{"formula": "W(NtBu)2(NMe2)2 adsorbed on hydroxylated bixbyite In2O3(111), with 3.4 bridging OH per nm²", "case": "coverage 0.56 × 10¹⁴ cm⁻², molecular state", "xc": "r²SCAN+rVV10", "remark": "not checked against measurements; a bond of the surface opens", "adsorption energy (negative if bound) [eV]": -1.93}
{"formula": "4H-SiC", "sg": "P63mc", "case": "As on Si's site next to interstitial H, on the hexagonal site of Si, net spin 0 μB at charge +2 and 1 μB at charge +1, in a metastable form at charge +1", "xc": "HSE06", "remark": "one charge is never the lowest (negative U); the pair isn't bound at some charges; from an extrapolated curve; such values missed their lab check", "relaxation energy (charge +1, from the geometry of charge +2) [eV]": 1.35}
{"formula": "aqueous conversion of [ReO3(C6H5O2)(H2O)] (distorted octahedral, singlet, ligand bound by 1 phenolic O and 1 phenolic OH, protonated at coordinated phenolic O) to [ReO2(C6H4O2)(OH)(H2O)] (octahedral, singlet, ligand bound by 2 phenolic O)", "case": "balanced by liquid water; ligand, in any protonation state: catecholate", "xc": "r²SCAN-D4/SMD//B3LYP-D4 with no outer waters", "remark": "not checked against measurements", "standard Gibbs energy change at 25 °C [kJ/mol]": -4.5}
{"formula": "TaP", "sg": "I4_1md, tetragonal", "case": "unsupported (001) film with a thickness of 2.85 nm, made, asymmetric slab of 20 atomic layers, Ta-terminated top surface, 300 K, transport along the higher-conductivity in-plane <100> direction", "xc": "PBEsol + non-self-consistent spin-orbit coupling on rescaled r²SCAN geometries", "remark": "not checked against measurements; functionals differ widely on its moments", "ballistic conductance per width [G₀/nm]": 11.4, "ballistic conductance per cross-sectional area [×10¹⁵ S/m²]": 0.312, "ratio to the bulk's ballistic conductance per area": 8.72, "ratio to the bulk's conductivity (at the same constant relaxation time)": 7.43}
{"formula": "Sn-doped GaP (F-43m, 6.25% of Ga sites substituted, 1.5×10²¹ cm⁻³)", "case": "ordered array of charge-neutral dopants, undoped r2SCAN cell parameters, dopant point group -43m", "xc": "r²SCAN", "remark": "not checked against measurements", "mean nearest-neighbor distance of Sn [Å]": 2.508, "displacement of Sn from the lattice site [Å]": 0.00, "mean nearest-neighbor distance of the replaced atom in the undoped host [Å]": 2.361}
{"formula": "diffusion of the pair of substitutional S and a vacancy on Al sites along the Σ11 (113)[1-10] symmetric tilt grain boundary in L12 Al3Sc", "xc": "r²SCAN", "remark": "not checked against measurements", "segregation energy from the same defect in bulk Al3Sc (negative if bound) [eV]": -0.91}
{"formula": "non-crystalline In-Ga oxide of metal composition In:Ga = 1:2", "case": "O atom (bonded to 1 In and 2 Ga at 1.77 to 2.10 Å), defect-free, melt-quenched sample 5", "xc": "r²SCAN with semicore states", "remark": "such values missed their lab check; a learned potential made the glass", "quadrupole coupling C_Q of ¹⁷O [MHz]": 4.26}
{"formula": "GaSb", "case": "antimony-site sulfur (SSb), defect charge +1, concentration 1e20 cm⁻³, carrier-phonon scattering not included", "xc": "r²SCAN + T-matrix and Boltzmann transport", "remark": "this method missed its lab check on dopants that give free carriers; the defect's scattering is probably a little low", "reduction of the lattice thermal conductivity at 300 K [%]": 29, "added thermal resistivity at 300 K [m K/kW]": 11}
{"formula": "reaction Ru(hfac)2(CO)2* → Ru(hfac)(CO)2* + hfac* on Ru(0001) precovered with 0.6 hfac per nm²", "case": "1.59 nm² cell, hfac: hexafluoroacetylacetonate", "xc": "r²SCAN+rVV10//rev-vdW-DF2", "remark": "the same calculation in rev-vdW-DF2 missed its lab check on clean surfaces' barriers; an adsorbed state may be short-lived; DFT didn't follow the whole path", "activation barrier from the adsorbed reactant [eV]": 1.34}
{"formula": "amorphous InGaZnO_x (In/Ga/Zn molar ratio 3/1/1)", "case": "O atom (neighbours In at 2.20 Å (which has 6 O), In at 2.22 Å (6 O), In at 2.23 Å (5 O), In at 2.28 Å (5 O); 2.51 Å from the defect) at interstitial H (charge -1; as H on metal; nearest metals In at 1.9 Å, In at 1.9 Å, Ga at 3.2 Å, Ga at 3.3 Å and Ga at 3.3 Å)", "xc": "r²SCAN", "remark": "such values missed their lab check; a learned potential made the glass; usually not the lowest form at this charge", "quadrupole coupling C_Q of ¹⁷O [MHz]": 2.08, "field-gradient asymmetry η": 0.61}
{"formula": "Ge(111) with a monolayer of H (one on each outermost Ge atom)", "case": "etch step (*Ge)3GeH + MeOH(g) → (*Ge)3Ge(OCH3) + H2(g) (MeOH replacing H), 1.25 nm² surface cell", "xc": "r²SCAN+rVV10", "zero-point correction to the activation barrier (from the adsorbed state) [eV]": -0.14, "zero-point correction to the transition-state energy (relative to the separated reactants) [eV]": -0.11, "zero-point correction to the adsorption energy before reaction [eV]": 0.03, "zero-point correction to the reaction energy (from the separated reactants to the separated products) [eV]": -0.19}
{"formula": "Cl-for-O substitution in amorphous Ga-Zn oxide with 1 Ga to every 1 Zn", "case": "3-fold O site, pre-defect distances 1.83/1.84 Å to Ga and 1.98 Å to Zn", "xc": "HSE06 (relaxed in HSE06)", "remark": "a learned potential made the glass; not checked against measurements; one site in one model; one of its charges may have a lower form; the ion has left its site, so it's more like an interstitial near a neutral vacancy; includes a lasting rearrangement of the glass", "transition level below conduction band (+1/-1) [eV]": 0.04}
{"formula": "amorphous InGaZnO_x (In/Ga/Zn molar ratio 2/3/1)", "case": "O atom (bonded to 2 In and 2 Zn; 2.59 Å from the defect) at an O vacancy with one H 2.9 Å away (charge -1; as H on metal; the missing O was bonded to 1 In and 2 Ga; the metals nearest to the vacant site are Ga at 1.4 Å, Ga at 1.6 Å, In at 2.2 Å, Ga at 2.8 Å and Ga at 3.5 Å)", "xc": "r²SCAN", "remark": "not checked against measurements; a learned potential made the glass; metals trap two of the electrons, and in HSE06 such forms are almost never as stable as charge +1; without the cell's charged background, about 0.2 eV higher per unit of positive charge; with the core hole its sign may differ", "initial-state O 1s binding-energy shift (relative to its element's mean in the defect-free film) [eV]": -0.09, "initial-state O 1s binding-energy shift (relative to the same atom without the defect) [eV]": -0.42}
{"formula": "Fe_6/TiO2(110) (rutile, clean surface)", "case": "prior to any reaction with the substrate", "xc": "HSE06+D3(BJ)//r²SCAN+rVV10", "remark": "the same calculation in r2SCAN+rVV10 missed its lab check; the program warned about an electronic state; depends on the slab's thickness; the flat form isn't level", "energy of the heaped or upright form less the flat-lying form [eV]": -0.02}
{"formula": "Pd2Al3", "sg": "P-3m1, trigonal", "case": "free-standing [0001] nanowire (d = 0.82 nm), wire stoichiometry Al10Pd7, 17 atoms in the 1D unit cell, temperature 300 K, axial current flow", "xc": "PBEsol + non-self-consistent spin-orbit coupling on rescaled r²SCAN geometries", "remark": "not checked against measurements", "ballistic conductance (Fermi level shifted by -0.2 eV) [G₀]": 4.64, "ballistic conductance (Fermi level shifted by -0.1 eV) [G₀]": 2.67, "ballistic conductance (Fermi level shifted by +0.1 eV) [G₀]": 5.80, "ballistic conductance (Fermi level shifted by +0.2 eV) [G₀]": 5.45}
{"formula": "orthorhombic Sb2Se3", "case": "hydrogen interstitial (H_i)", "xc": "DD-RSH-CAM", "remark": "a lower state may be missing; this method missed its lab check", "transition level above valence band (+1/-1) [eV]": 1.00, "transition level below conduction band (+1/-1) [eV]": 0.37}
{"formula": "ZrSiO4", "sg": "I41/amd", "case": "P on Si's site next to interstitial H, charge 0, Cs symmetry, atom: the defect's H, with 1 P as neighbours", "xc": "r²SCAN", "on-site force constant (stiffest axis, with all other atoms held) [eV/Å²]": 24.4, "on-site force constant (middle axis, with all other atoms held) [eV/Å²]": 8.10, "on-site force constant (softest axis, with all other atoms held) [eV/Å²]": 4.10, "harmonic zero-point energy with H less that with D [meV]": 90}
{"formula": "amorphous InGaZnO_x (In/Ga/Zn molar ratio 1/1/2)", "case": "Zn atom (bonded to 3 O and 1 H; to 4 O without the defect; 1.81 Å from the defect) at an O vacancy holding one H (charge +1; as H on metal; the missing O was bonded to 1 In and 2 Zn; nearest metals Zn at 1.9 Å, Zn at 1.9 Å, In at 2.8 Å, Ga at 3.2 Å and Ga at 3.4 Å)", "xc": "r²SCAN", "remark": "not checked against measurements; a learned potential made the glass; without the cell's charged background, about 0.2 eV higher per unit of positive charge; with the core hole its sign may differ", "initial-state Zn 1s binding-energy shift (relative to its element's mean in the defect-free film) [eV]": 0.56, "initial-state Zn 1s binding-energy shift (relative to the same atom without the defect) [eV]": 0.50}
{"formula": "gaseous GeCl2Br", "case": "name: bromodichlorogermyl radical", "xc": "binary-encounter-Bethe (BEB) theory on G0W0 levels//ωB97X-D3(BJ)", "remark": "not checked against measurements", "total electron-impact ionization cross section at 70 eV [Å²]": 14.2, "total electron-impact ionization cross section at 100 eV [Å²]": 13.4, "total electron-impact ionization cross section at 200 eV [Å²]": 10.0, "total electron-impact ionization cross section at 500 eV [Å²]": 5.63, "total electron-impact ionization cross section at 1000 eV [Å²]": 3.34}
{"formula": "Ti2AlC", "sg": "P6_3/mmc, hexagonal", "case": "titanium-site rhodium (RhTi)", "xc": "RPBE on r²SCAN geometries", "remark": "not checked against measurements", "solution energy (against bulk Rh and bulk Ti) [eV]": 1.31}
{"formula": "non-crystalline In-Zn oxide of metal composition In:Zn = 5:1", "case": "In atom (bonded to 6 O at 2.07 to 2.39 Å) (the higher in coupling of 2 such), defect-free, melt-quenched sample 3", "xc": "LAK on r²SCAN geometries", "remark": "such values missed their lab check, which had only other elements; a learned potential made the glass; the sign means little, as η is near 1", "quadrupole coupling C_Q of ¹¹⁵In [MHz]": -93}
{"formula": "non-crystalline In-Ga oxide of metal composition In:Ga = 1:5", "case": "H atom (neighbours Ga at 1.54 Å (which has 3 O), Ga at 2.02 Å (5 O); nearest O at 2.32 and 2.46 Å) at an O vacancy holding one H (charge 0; as H on metal; the missing O was bonded to 3 Ga; nearest metals Ga at 1.9 Å, Ga at 1.9 Å, Ga at 2.5 Å, Ga at 3.3 Å and Ga at 3.5 Å)", "xc": "LAK on r²SCAN geometries", "remark": "not checked against measurements; a learned potential made the glass; this form is never the stable one in HSE06", "isotropic ¹H hyperfine coupling [MHz]": 4.3, "principal ¹H hyperfine value (smallest in size) [MHz]": 2.9, "principal ¹H hyperfine value (middle in size) [MHz]": 3.3, "principal ¹H hyperfine value (largest in size) [MHz]": 6.7}
{"formula": "hydroxylated α-Al2O3(1-102), with 4.1 terminal OH and 4.1 bridging OH per nm²", "case": "band of the bend of OH bonded to three Al (the 2nd highest in wavenumber of 4 such; one mode per cell) at the reacting site after the step O-H* + SiMe3(NMe2) → O-SiMe3* + HNMe2, 1.2 nm² cell", "xc": "rev-vdW-DF2", "remark": "such values missed their lab check in r2SCAN+rVV10; the product may have lower forms", "harmonic wavenumber [cm-1]": 1194}
{"formula": "CH3CH2I(ad) → CH2CH2I(ad) + H(ad) on Mo(110) with toluene precoverage 1.1 nm⁻²", "case": "surface cell area 1.75 nm²", "xc": "harmonic transition-state theory on rev-vdW-DF2", "remark": "this method missed its lab check on clean surfaces' barriers; the path may rise further; any barrier to entering the layer is left out; only an estimate, as no saddle converged; further bonds break past the saddle", "log10 of the reaction probability per collision from the gas (300 °C, if the layer doesn't block it)": 0.0}